First-principles data

| Crystal | Space group | System | Method | Optical gap (first bright exciton, based on the HSE06 fundamental gap) [eV] |
|---|---|---|---|---|
| Sr8Al12O21Te2 | Pm | gap: HSE06 | the Bethe-Salpeter equation (on r²SCAN's bands, from HSE06's gap) | 2.44 |